Relaxed structures from a DFT study of Si on N's site at the coherent twin boundary through the cations on (111) in ZrN (Fm-3m)

They can include metastable forms and reference structures, such as a clean host or a free molecule. Learned potentials proposed many of the starting structures, and made any amorphous part.

A guest at one site (N125SiZr126), relaxed in r2SCAN:
252
Lattice="9.7285 0 0 -4.8643 8.4252 0 0 0 37.2119" pbc="T T T"
Zr 4.864 0.942 1.293
Zr 0 3.736 1.281
Zr 3.248 3.742 1.293
Zr 6.481 3.742 1.293
Zr -1.629 6.557 1.281
Zr 1.629 6.557 1.281
Zr 1.714 0.99 1.365
Zr 8.014 0.99 1.365
Zr 4.864 6.445 1.365
N 0 1.898 2.649
N -1.615 4.685 2.596
N 1.615 4.685 2.596
N -3.22 7.476 2.649
N 0 7.481 2.596
N 3.22 7.476 2.649
N 3.281 1.894 2.655
N 6.448 1.894 2.655
N 4.864 4.637 2.655
Zr 0 0 3.921
Zr -1.627 2.824 3.945
Zr 1.627 2.824 3.945
Zr -3.232 5.604 3.945
Zr 0 5.617 3.937
Zr 3.232 5.604 3.945
Zr -1.605 8.422 3.945
Zr 1.605 8.422 3.945
Zr 4.864 2.808 3.959
N 1.615 0.933 5.285
N 4.864 0.933 5.306
N 8.113 0.933 5.285
N 0 3.738 5.288
N 3.24 3.746 5.306
N 6.488 3.746 5.306
N -1.627 6.556 5.288
N 1.627 6.556 5.288
N 4.864 6.56 5.285
Zr 0 1.876 6.602
Zr 3.243 1.872 6.601
Zr 6.485 1.872 6.601
Zr -1.617 4.683 6.597
Zr 1.617 4.683 6.597
Zr 4.864 4.68 6.601
Zr -3.24 7.487 6.602
Zr 0 7.484 6.597
Zr 3.24 7.487 6.602
N 0 0 7.867
N 3.243 -0.001 7.874
N 6.486 -0.001 7.874
N -1.621 2.809 7.874
N 1.621 2.809 7.874
N 4.864 2.808 7.877
N -3.242 5.617 7.874
N 0 5.617 7.878
N 3.242 5.617 7.874
Zr 1.621 0.936 9.272
Zr 4.864 0.936 9.272
Zr 8.107 0.936 9.272
Zr 0 3.744 9.272
Zr 3.243 3.745 9.272
Zr 6.486 3.745 9.272
Zr -1.622 6.553 9.272
Zr 1.622 6.553 9.272
Zr 4.864 6.553 9.272
N 0 0 10.668
N 3.242 -0.001 10.67
N 6.486 -0.001 10.67
N -1.621 2.808 10.67
N 1.621 2.808 10.67
N 4.864 2.808 10.671
N -3.242 5.617 10.67
N 0 5.617 10.671
N 3.242 5.617 10.67
Zr 0 1.872 11.948
Zr 3.242 1.872 11.946
Zr 6.486 1.872 11.946
Zr -1.622 4.68 11.948
Zr 1.622 4.68 11.948
Zr 4.864 4.681 11.946
Zr -3.243 7.489 11.948
Zr 0 7.489 11.948
Zr 3.243 7.489 11.948
N 1.622 0.937 13.252
N 4.864 0.937 13.252
N 8.106 0.937 13.252
N 0 3.746 13.252
N 3.244 3.744 13.252
N 6.485 3.744 13.252
N -1.62 6.552 13.252
N 1.62 6.552 13.252
N 4.864 6.552 13.252
Zr 0 0 14.599
Zr 3.242 0 14.599
Zr 6.487 0 14.599
Zr -1.621 2.808 14.599
Zr 1.621 2.808 14.599
Zr 4.864 2.808 14.599
Zr -3.243 5.618 14.599
Zr 0 5.617 14.601
Zr 3.243 5.618 14.599
N 0 1.872 15.917
N 3.243 1.873 15.916
N 6.485 1.873 15.916
N -1.622 4.68 15.916
N 1.622 4.68 15.916
N 4.864 4.68 15.916
N -3.243 7.489 15.917
N 0 7.489 15.916
N 3.243 7.489 15.917
Zr 1.621 0.936 17.225
Zr 4.864 0.936 17.225
Zr 8.108 0.936 17.225
Zr 0 3.745 17.225
Zr 3.242 3.745 17.225
Zr 6.486 3.745 17.225
Zr -1.621 6.553 17.225
Zr 1.621 6.553 17.225
Zr 4.864 6.554 17.225
N 0 0 18.55
N 3.243 0 18.55
N 6.486 0 18.55
N -1.622 2.809 18.55
N 1.622 2.809 18.55
N 4.864 2.808 18.549
N -3.243 5.617 18.55
N 3.243 5.617 18.55
N 0 5.617 18.551
Zr 0 1.872 19.875
Zr 3.243 1.873 19.875
Zr 6.485 1.873 19.875
Zr -1.622 4.68 19.875
Zr 1.622 4.68 19.875
Zr 4.864 4.68 19.875
Zr -3.243 7.489 19.875
Zr 0 7.49 19.875
Zr 3.243 7.489 19.875
N 1.621 0.936 21.183
N 4.864 0.936 21.184
N 8.107 0.936 21.183
N 0 3.745 21.184
N 3.243 3.745 21.184
N 6.486 3.745 21.184
N -1.621 6.553 21.184
N 1.621 6.553 21.184
N 4.864 6.553 21.183
Zr 0 0 22.501
Zr 3.242 0 22.5
Zr 6.487 0 22.5
Zr -1.621 2.808 22.5
Zr 1.621 2.808 22.5
Zr 4.864 2.808 22.499
Zr -3.243 5.617 22.5
Zr 0 5.617 22.501
Zr 3.243 5.617 22.5
N 0 1.873 23.848
N 3.244 1.873 23.848
N 6.485 1.873 23.848
N -1.621 4.681 23.848
N 1.621 4.681 23.848
N 4.864 4.679 23.848
N -3.242 7.489 23.848
N 0 7.488 23.848
N 3.242 7.489 23.848
Zr 1.621 0.936 25.151
Zr 4.864 0.936 25.152
Zr 8.107 0.936 25.151
Zr 0 3.744 25.154
Zr 3.242 3.745 25.152
Zr 6.486 3.745 25.152
Zr -1.622 6.553 25.154
Zr 1.622 6.553 25.154
Zr 4.864 6.553 25.151
N 0 0 26.432
N 3.242 0.001 26.43
N 6.486 0.001 26.43
N -1.622 2.808 26.43
N 1.622 2.808 26.43
N 4.864 2.808 26.429
N -3.244 5.617 26.43
N 0 5.617 26.429
N 3.244 5.617 26.43
Zr 0 1.872 27.828
Zr 3.242 1.872 27.828
Zr 6.486 1.872 27.828
Zr -1.621 4.681 27.827
Zr 1.621 4.681 27.827
Zr 4.864 4.681 27.828
Zr -3.243 7.489 27.828
Zr 0 7.489 27.827
Zr 3.243 7.489 27.828
N 0 0 29.232
N 3.243 0.001 29.226
N 6.486 0.001 29.226
N -1.622 2.808 29.226
N 1.622 2.808 29.226
N 4.864 2.808 29.222
N -3.243 5.616 29.226
N 0 5.617 29.223
N 3.243 5.616 29.226
Zr 1.625 0.938 30.498
Zr 4.864 0.941 30.503
Zr 8.104 0.938 30.498
Zr 0 3.745 30.499
Zr 3.247 3.742 30.503
Zr 6.481 3.742 30.503
Zr 4.864 6.549 30.498
Zr -1.621 6.553 30.499
Zr 1.621 6.553 30.499
N 0 1.865 31.815
N 3.237 1.869 31.812
N 6.491 1.869 31.812
N -1.624 4.679 31.794
N 1.624 4.679 31.794
N 4.864 4.687 31.812
N -3.249 7.493 31.815
N 0 7.492 31.794
N 3.249 7.493 31.815
Zr 0 5.617 33.141
Zr 0 0 33.179
Zr 3.259 0.003 33.155
Zr 6.469 0.003 33.155
Zr 1.633 2.821 33.155
Zr 4.864 2.808 33.163
Zr 8.096 2.821 33.155
Zr 3.237 5.601 33.155
Zr 6.491 5.601 33.155
N 0 3.788 34.445
N -1.584 6.531 34.445
N 1.584 6.531 34.445
N 1.644 0.949 34.451
N 4.864 0.944 34.504
N 8.084 0.949 34.451
N 3.25 3.741 34.504
N 6.479 3.741 34.504
N 4.864 6.527 34.451
Zr 0 1.98 35.735
Zr -3.15 7.435 35.735
Zr 3.15 7.435 35.735
Zr 3.235 1.868 35.819
Zr 6.493 1.868 35.819
Zr -1.617 4.683 35.807
Zr 1.617 4.683 35.807
Zr 4.864 4.689 35.819
Zr 0 7.483 35.807
N 4.864 2.808 37.15
Si 0 0 37.156
N 3.292 0 37.156
N 6.437 0 37.156
N -1.646 2.851 37.156
N 1.646 2.851 37.156
N -3.218 5.574 37.156
N 0 5.617 37.162
N 3.218 5.574 37.156
